Simulation summary

Formula & Space group & Method & Remark & Result \\
\hline
Ba2 Lu1 O4 & I4/mmm, #139 & r²SCAN & - & elongation of the crystal's equilibrium form 1; flatness of the Wulff construction 1.45; mean specific surface energy of the Wulff polyhedron 0.64 J m⁻²; 5 nm particle formation energy -2.890 eV/atom; relative area of the {001} form in the equilibrium morphology 13.2 % \\
ordered Mg0.75Cd0.25Se & P-43m, #215 & r2SCAN+rVV10 & - & elongation of the crystal's equilibrium form 1; flatness of the Wulff construction 1; mean specific surface energy of the Wulff polyhedron 0.60 J m⁻²; 5 nm particle formation energy -1.136 eV/atom; Wadell sphericity of the Wulff polyhedron 0.908 \\
Bi4 Rh7 S4 & C2/m, #12 & r2SCAN+rVV10 & - & elongation of the crystal's equilibrium form 1.07; flatness of the Wulff construction 1.394; area fraction of the dominant facet family in the Wulff shape 19 %; mean specific surface energy of the Wulff polyhedron 0.95 J m⁻²; 5 nm particle formation energy -0.262 eV/atom; Wadell sphericity of the Wulff polyhedron 0.93 \\
Ba3LaO4 & C2/m & r²SCAN & - & elongation of the crystal's equilibrium form 1.02; flatness of the Wulff construction 1.092; area fraction of the dominant facet family in the Wulff shape 27 %; mean specific surface energy of the Wulff polyhedron 0.43 J m⁻²; 5 nm particle formation energy -2.788 eV/atom; Wadell sphericity of the Wulff polyhedron 0.90 \\
ordered DySe0.25S0.75 & P63/mmc, #194 & r²SCAN & - & elongation of the crystal's equilibrium form 1.1; flatness of the Wulff construction 1; area fraction of the dominant facet family in the Wulff shape 45 %; mean specific surface energy of the Wulff polyhedron 0.96 J m⁻²; 5 nm particle formation energy -2.050 eV/atom; Wadell sphericity of the Wulff polyhedron 0.95 \\
HgIn4Te2Se & P2/m & r2SCAN+rVV10 & - & elongation of the crystal's equilibrium form 1; flatness of the Wulff construction 1.011; mean specific surface energy of the Wulff polyhedron 0.43 J m⁻²; 5 nm particle formation energy -0.245 eV/atom; Wadell sphericity of the Wulff polyhedron 0.92 \\
Hf2 S1 & P63/mmc, #194 & r²SCAN & - & elongation of the crystal's equilibrium form 1; flatness of the Wulff construction 1.17; area fraction of the dominant facet family in the Wulff shape 35 %; mean specific surface energy of the Wulff polyhedron 1.772 J m⁻²; 5 nm particle formation energy -0.895 eV/atom; Wadell sphericity of the Wulff polyhedron 0.93 \\
Ruddlesden-Popper Sr2TiO4 & I4/mmm & r²SCAN & - & elongation of the crystal's equilibrium form 1; flatness of the Wulff construction 1.25; area fraction of the dominant facet family in the Wulff shape 38 %; mean specific surface energy of the Wulff polyhedron 0.96 J m⁻²; 5 nm particle formation energy -3.235 eV/atom; Wadell sphericity of the Wulff polyhedron 0.88 \\
Co2 Si3 Tm3 & Cmcm, #63 & r²SCAN & - & elongation of the crystal's equilibrium form 1.2; flatness of the Wulff construction 1.151; area fraction of the dominant facet family in the Wulff shape 22 %; mean specific surface energy of the Wulff polyhedron 1.54 J m⁻²; 5 nm particle formation energy -0.566 eV/atom; Wadell sphericity of the Wulff polyhedron 0.93 \\
ScIn2 & Cmmm & r2SCAN+rVV10 & - & elongation of the crystal's equilibrium form 1.04; flatness of the Wulff construction 1.049; mean specific surface energy of the Wulff polyhedron 1.10 J m⁻²; 5 nm particle formation energy -0.288 eV/atom; Wadell sphericity of the Wulff polyhedron 0.93 \\
Ba2SrTi2O7 & I4/mmm & r2SCAN+rVV10 & - & elongation of the crystal's equilibrium form 1; flatness of the Wulff construction 1.859; area fraction of the dominant facet family in the Wulff shape 48 %; mean specific surface energy of the Wulff polyhedron 0.88 J m⁻²; 5 nm particle formation energy -3.315 eV/atom; Wadell sphericity of the Wulff polyhedron 0.84 \\
HgAs2 & P-3m1 & r2SCAN+D4 & - & elongation of the crystal's equilibrium form 1; flatness of the Wulff construction 2.38; area fraction of the dominant facet family in the Wulff shape 48 %; mean specific surface energy of the Wulff polyhedron 0.28 J m⁻²; 5 nm particle formation energy 0.094 eV/atom \\
N1 Y2 & R-3m, #166 & r²SCAN & - & elongation of the crystal's equilibrium form 1; flatness of the Wulff construction 1.146; area fraction of the dominant facet family in the Wulff shape 39 %; mean specific surface energy of the Wulff polyhedron 1.08 J m⁻²; 5 nm particle formation energy -1.043 eV/atom; Wadell sphericity of the Wulff polyhedron 0.92 \\
Mo1 N2 Y1 & Pnma, #62 & r²SCAN & - & elongation of the crystal's equilibrium form 1.07; flatness of the Wulff construction 1.031; area fraction of the dominant facet family in the Wulff shape 24 %; mean specific surface energy of the Wulff polyhedron 1.87 J m⁻²; 5 nm particle formation energy -1.135 eV/atom; Wadell sphericity of the Wulff polyhedron 0.95 \\
Pd1 Sc1 Sn1 & P-62c, #190 & r2SCAN+rVV10 & - & elongation of the crystal's equilibrium form 1; flatness of the Wulff construction 1.15; mean specific surface energy of the Wulff polyhedron 1.39 J m⁻²; 5 nm particle formation energy -0.694 eV/atom; Wadell sphericity of the Wulff polyhedron 0.95 \\
UB12 & Fm-3m & r²SCAN & - & elongation of the crystal's equilibrium form 1; flatness of the Wulff construction 1; mean specific surface energy of the Wulff polyhedron 3.10 J m⁻²; 5 nm particle formation energy -0.092 eV/atom; Wadell sphericity of the Wulff polyhedron 0.98 \\
Ge1 Hf1 S1 & P4/nmm, #129 & r2SCAN+rVV10 & - & elongation of the crystal's equilibrium form 1; flatness of the Wulff construction 1.64; area fraction of the dominant facet family in the Wulff shape 39 %; mean specific surface energy of the Wulff polyhedron 1.08 J m⁻²; 5 nm particle formation energy -1.073 eV/atom; Wadell sphericity of the Wulff polyhedron 0.88 \\
Cd4BeTe5 & I-4 & r2SCAN+rVV10 & - & elongation of the crystal's equilibrium form 1.01; flatness of the Wulff construction 1; area fraction of the dominant facet family in the Wulff shape 66 %; mean specific surface energy of the Wulff polyhedron 0.40 J m⁻²; 5 nm particle formation energy -0.390 eV/atom; Wadell sphericity of the Wulff polyhedron 0.91 \\
C1 Pb1 Zr2 & P63/mmc, #194 & r²SCAN & - & elongation of the crystal's equilibrium form 1.09; flatness of the Wulff construction 1; area fraction of the dominant facet family in the Wulff shape 40 %; mean specific surface energy of the Wulff polyhedron 1.57 J m⁻²; 5 nm particle formation energy -0.559 eV/atom; Wadell sphericity of the Wulff polyhedron 0.93 \\
ordered HgSe0.25S0.75 & P-43m, #215 & r2SCAN+rVV10 & - & elongation of the crystal's equilibrium form 1; flatness of the Wulff construction 1; area fraction of the dominant facet family in the Wulff shape 51 %; mean specific surface energy of the Wulff polyhedron 0.31 J m⁻²; 5 nm particle formation energy -0.140 eV/atom; Wadell sphericity of the Wulff polyhedron 0.943 \\
AlB2-type HfB2 & P6/mmm, #191 & r2SCAN+rVV10 & - & elongation of the crystal's equilibrium form 1; flatness of the Wulff construction 1.02; mean specific surface energy of the Wulff polyhedron 3.522 J m⁻²; 5 nm particle formation energy -0.821 eV/atom; Wadell sphericity of the Wulff polyhedron 0.94 \\
Zr5Ge2Te2 & Cmce & r2SCAN+rVV10 & - & elongation of the crystal's equilibrium form 1.02; flatness of the Wulff construction 2.055; area fraction of the dominant facet family in the Wulff shape 48 %; mean specific surface energy of the Wulff polyhedron 1.13 J m⁻²; 5 nm particle formation energy -0.747 eV/atom; Wadell sphericity of the Wulff polyhedron 0.85 \\
Ba3Ta5O15 & P4/mbm & r²SCAN & with most of the surface rearranged & elongation of the crystal's equilibrium form 1; flatness of the Wulff construction 1.196; mean specific surface energy of the Wulff polyhedron 1.14 J m⁻²; 5 nm particle formation energy -3.135 eV/atom; Wadell sphericity of the Wulff polyhedron 0.91 \\
Y2InSe & P63/mmc & r2SCAN+rVV10 & with most of the surface rearranged & elongation of the crystal's equilibrium form 1.44; flatness of the Wulff construction 1; area fraction of the dominant facet family in the Wulff shape 44 %; mean specific surface energy of the Wulff polyhedron 0.967 J m⁻²; 5 nm particle formation energy -1.076 eV/atom; Wadell sphericity of the Wulff polyhedron 0.93 \\